First-principles data

formula  space group  case  functional  remark  result
Ga<sub>2</sub>BAs<sub>2</sub>Sb  I-4m2  -  PET-OMAD-S (machine-learned potential)  without LO-TO splitting  highest phonon wavenumber at q = 0 (without LO–TO splitting) 557 cm^-1
PtAg  P-3m1  on the lattice of AgAl  rSCAN  -  electronic DOS in a window of about ±0.2 eV centered on the Fermi energy 0.749 states/eV per atom